Q: What does r²SCAN+rVV10 give for the (10-14) face of BaO2Sr (space group R-3m)?
A: The ionization energy is 3.5 eV.

Task: estimate the DFT-r2SCAN result for Ti6GaSb (space group Pm-3).
Answer: shear modulus 57 GPa and Young's modulus 148 GPa

Q: What does DFT-r2SCAN give for AsLiTl2 (space group R3m)?
A: The formation energy is -0.3 eV per atom.

Task: estimate the DFT-PBEsol result for the (105) face of α-BW.
Answer: work function 5.0 eV

Task: estimate the DFT-r2SCAN result for the (010) face of Ca7Ge3O2 (space group Cmmm).
Answer: adsorption energy of whole N2 in r2SCAN -0.24 eV

Task: estimate the DFT-r2SCAN result for Ni4Sn2Sr (space group I4/mcm).
Answer: density 7.84 g/cm³, energy above competing phases 18 meV/atom, cohesive energy 4.11 eV/atom and states at Fermi level 0.66 per eV per atom

Q: What does DFT-r2SCAN give for HoTl (space group Pm-3m)?
A: The bulk modulus is 63 GPa.

Q: What does DFT-r2SCAN give for Au11BaZn (space group C2/m)?
A: The magnetic moment is 0.0 μB per atom.